DFT results

dehydroxylated α-quartz SiO2(0001) with a siloxane-bridge termination, band of the antisymmetric deformation of CH3 bonded to Si (6 modes per cell) at the reacting site after the step SiMe3(NMe2) → SiMe3* + NMe2*, 1.4 nm² per periodic cell
functional: r2SCAN+rVV10
remark: such values missed their lab check in r2SCAN+rVV10; the product may have lower forms
harmonic wavenumber of the band's lowest mode: 1428 cm-1
harmonic wavenumber of the band's highest mode: 1455 cm-1

Si(001)-2×1 surface without adsorbates, band of the bend of SiH bonded to three Si (2 modes per cell) at the reacting site after the step SiH3Cl(g) → SiH2Cl* + H* (at neighbouring atoms of two dimers in one row (bare Si and bare Ge)), 2.4 nm² per periodic cell
functional: r2SCAN+rVV10
remark: the product may have lower forms
harmonic wavenumber of the band's lowest mode: 621 cm-1
harmonic wavenumber of the band's highest mode: 629 cm-1

(2×2)-O/Ru(0001), 0.25 ML in hcp hollow sites, band of the antisymmetric C-H stretch of CH3 bonded to O (2 modes per cell) at the reacting site after the step MeOH → OMe* + H* (MeOH dissociates at a bond to H), 1.0 nm² per periodic cell
functional: r2SCAN+rVV10
remark: such values missed their lab check in r2SCAN+rVV10; the product may have lower forms
harmonic wavenumber of the band's lowest mode: 3098 cm-1
harmonic wavenumber of the band's highest mode: 3104 cm-1

AlN(10-10), with one OH on each top Al and one H on each top N, band of the bend of OH bonded to Al (mixed with the Al-O stretch of OH bonded to Al; 3 modes per cell) at the reacting site before the step O-H* + Hf(NMe2)4 → O-Hf(NMe2)3* + HNMe2, 0.9 nm² cell
functional: r2SCAN+rVV10
harmonic wavenumber of the band's lowest mode: 799 cm-1
harmonic wavenumber of the band's highest mode: 839 cm-1

hydroxylated MgO(111), with 13.1 bridging OH per nm², band of the antisymmetric deformation of CH3 bonded to N (12 modes per cell) at the reacting site after the step O-H* + Hf(NMe2)4 → O-Hf(NMe2)3* + HNMe2, 0.9 nm² cell
functional: r2SCAN+rVV10
remark: such values missed their lab check in r2SCAN+rVV10; the product may have lower forms
harmonic wavenumber of the band's lowest mode: 1453 cm-1
harmonic wavenumber of the band's highest mode: 1511 cm-1
harmonic wavenumber (as seen by a field normal to the surface): 1494 cm-1
harmonic wavenumber (as seen by a field parallel to the surface): 1475 cm-1

hydroxylated α-Al2O3(0001), with 15.3 bridging OH per nm², band of the symmetric C-H stretch of CH3 bonded to N (2 modes per cell) at the reacting site before the step O-H* + O-SiMe2(NMe2)* → (O)2SiMe2* + HNMe2 (earlier: SiMe2(NMe2)2 binds at O-H and loses NMe2 as HNMe2), 1.4 nm² cell
functional: r2SCAN+rVV10
remark: such values missed their lab check in r2SCAN+rVV10
harmonic wavenumber of the band's lowest mode: 2935 cm-1
harmonic wavenumber of the band's highest mode: 2942 cm-1

4H-SiC(0001):OH (1 OH per top Si), band of the symmetric C-H stretch of CH3 bonded to N (6 modes per cell) at the reacting site after the step O-H* + Hf(NMe2)4 → O-Hf(NMe2)3* + HNMe2, 1.0 nm² per periodic cell
functional: r2SCAN+rVV10
remark: an idealized termination; the product may have lower forms
harmonic wavenumber of the band's lowest mode: 2909 cm-1
harmonic wavenumber of the band's highest mode: 2950 cm-1